Computed values

compound  space group  theory  result
EuCdSn  P6₃mc, No. 186  DFT (r2SCAN)  electrons per atom (filled shells, Eu 5d) 1.8; band centre from the Fermi level (filled shells, Eu 5d) -2.92 eV; electrons per atom (filled shells, Eu 4f) 6.9; band centre from the Fermi level (filled shells, Eu 4f) -0.36 eV; electrons per atom (filled shells, Cd 4d) 9.9; band centre from the Fermi level (filled shells, Cd 4d) -9.45 eV
NiTeF₆  R-3, No. 148  r2SCAN+U  electrons per atom (filled shells, Ni 3d) 8.1; band centre from the valence band top (filled shells, Ni 3d) -2.59 eV; electrons per atom (filled shells, Te 5s) 1.8; band centre from the valence band top (filled shells, Te 5s) -8.07 eV; electrons per atom (filled shells, Te 5p) 1.3; band centre from the valence band top (filled shells, Te 5p) -6.37 eV
Ba₆IrS₂I₃  C2/m, No. 12  r2SCAN+rVV10  electrons per atom (filled shells, I 5p) 5.7; band centre from the Fermi level (filled shells, I 5p) -5.36 eV
PtCu₃  I4/mmm, No. 139  DFT (r2SCAN)  electrons per atom (filled shells, Pt 5d) 9.3; band centre from the Fermi level (filled shells, Pt 5d) -3.29 eV; electrons per atom (filled shells, Cu 3d) 9.8; band centre from the Fermi level (filled shells, Cu 3d) -2.66 eV
ZnCr2Se2S2  F-43m  DFT (r2SCAN)  electrons per atom (filled shells, S 3p) 4.9; band centre from the valence band top (filled shells, S 3p) -3.08 eV
K₄EuGe₂Se₆  C2, No. 5  r2SCAN+rVV10  electrons per atom (filled shells, K 3p) 6.0; band centre from the valence band top (filled shells, K 3p) -15.05 eV; electrons per atom (filled shells, Eu 5d) 1.3; electrons per atom (filled shells, Eu 4f) 6.9; band centre from the valence band top (filled shells, Eu 4f) -0.05 eV; electrons per atom (filled shells, Ge 4s) 1.3
InAsSe₃  C2/m, No. 12  r2SCAN+rVV10  electrons per atom (filled shells, In 5s) 1.0; band centre from the valence band top (filled shells, In 5s) -6.01 eV; electrons per atom (filled shells, In 5p) 1.6; electrons per atom (filled shells, As 4s) 1.8; band centre from the valence band top (filled shells, As 4s) -10.83 eV; electrons per atom (filled shells, As 4p) 2.8
Ni3PtGa3Al  R3  DFT (r2SCAN)  electrons per atom (filled shells, Ga 4p) 2.3; band centre from the Fermi level (filled shells, Ga 4p) -4.34 eV; electrons per atom (filled shells, Al 3p) 2.2; band centre from the Fermi level (filled shells, Al 3p) -4.23 eV